At the PET-MAD-S 1.6 (machine-learned potential) level, hexagonal Zr2Si in P-62m shows an energy relative to the P4/nmm phase of -68.94 meV per atom.

At the N12 level, orthorhombic NaHSe in Ama2 (remark: doubtful: it includes the strain energy of another functional's geometry) shows an energy relative to the P4/nmm phase of -23.60 meV per atom.

At the WC level, tetragonal ZrHfCu in I4mm (remark: doubtful: it includes the strain energy of another functional's geometry) shows an energy relative to the P4/nmm phase of -2.36 meV per atom.

According to rev-vdW-DF2, PbO in P63mc has an energy relative to the P4/nmm phase of 171.9 meV per atom.

According to RPA@r²SCAN, trigonal HfMoNb in P3m1 has an energy relative to the P4/nmm phase of 20.36 meV per atom.

At the LDA level, SnS in Pmn21 (remark: doubtful: it includes the strain energy of another functional's geometry) shows an energy relative to the P4/nmm phase of -100.3 meV per atom.

At the LDA level, CoNiCu in P3m1 (remark: doubtful: it includes the strain energy of another functional's geometry) shows an energy relative to the P4/nmm phase of 52.74 meV per atom.

At the SevenNet-0 (machine-learned potential) level, CuPt-ordered InAs0.5Sb0.5 shows an energy relative to the P4/nmm phase of -145.2 meV per atom.

At the SCAN level, CoNi in Pm-3m (remark: doubtful: it includes the strain energy of another functional's geometry) shows an energy relative to the P4/nmm phase of 67.21 meV per atom.

According to LDA (VWN), tetragonal SnTe3 in P4/nmm (initial structure: P21/m) (remark: doubtful: it includes the strain energy of another functional's geometry) has an energy relative to the P4/nmm phase of 0.14 meV per atom.

According to MACE-MPA-0 (machine-learned potential), hexagonal WC in P6_3/mmc has an energy relative to the P4/nmm phase of -278.2 meV per atom.

At the HSE06 level, cubic CoPdAs in F-43m (remark: doubtful: it includes the strain energy of another functional's geometry) shows an energy relative to the P4/nmm phase of 274.7 meV per atom.